DFT results

Compound	Space group	Case	Method	Remark	Result	observed
Co2GeSi	P21	-	DFT (r2SCAN)	-	lattice constant a 4.477 Å; lattice constant b 4.478 Å; lattice constant c 4.490 Å; density 8.065 g/cm³; mean distance to the nearest neighbour 2.319 Å; β of the conventional cell 90.55 °	-
rock-salt HfN	Fm-3m	-	DFT-PBE	-	energy of formation -1.68 eV/atom	formation enthalpy -88.2 kcal/mol (B1, 298 K)
Pb$_3$S$_2$Se	C2/m	(100) slab, 19.3 Å film	PW91	-	ionization energy 4.54 eV	-
CrB-type NbB	-	(001) slab, 4.8 Å film	MACE-MPA-0 (machine-learned potential)	-	surface energy 3.06 J/m2	-
yttrium aluminum oxide YAlO$_3$	R32	substitutional tin on the aluminum site, 1 in 8	DFT-PBEsol	-	net spin moment of the cell 1 μB; largest spin moment on one atom 0.149 μB	-
Ti$_2$SiGe	C2/m	-	PET-MAD-S 1.6 (machine-learned potential)	-	volume 15.2 Å³/atom	-
bismuth indium selenide BiInSe$_3$	R3m	2D sheet, 2 layers	HSE06@PBE	doubtful	ionization energy 6.16 eV	-
HfScSiGe	Pmn21	-	RPBE	-	calculated band gap 0.00 eV	-
magnesium chloride MgCl$_2$	Pmma	2D sheet, 2 layers	r2SCAN+D3(BJ)	-	electron affinity 2.59 eV	-
NiTeSe	P3m1	(11-20) slab, 7.4 Å film	DFT-PBEsol	-	surface energy 0.79 J/m2	-
NaLiCu2O4	P-1	-	r2SCAN+D3(BJ)-ATM	-	bulk modulus 84 GPa	-
Y-Pt-Cu compound YPtCu$_4$	F-43m	-	DFT-PBEsol	-	density of states within about 0.4 eV of the Fermi level 0.485 states/eV per atom	-
indium gallium nitride InGa$_2$N$_3$	Cmc2$_1$	-	WC	doubtful: it includes the strain energy of another functional's geometry	energy of formation -0.52 eV/atom	-
tantalum arsenide TaAs$_2$	C2/m	-	DFT-PBEsol	-	energy of formation -0.52 eV/atom	-
Ag$_2$GeO$_3$	Pmmn	-	DFT-PBEsol	-	volume 13.5 Å³/atom	-
HgZn$_5$S$_3$Se$_3$	P3m1	substitutional copper on the zinc site (site 1 of 5), 1 in 15	DFT-PBEsol	-	lattice constant a 3.928 Å; lattice constant c 19.45 Å; mean distance from the doped site to its 4 nearest neighbours 2.370 Å; change in volume per atom -0.743 %	-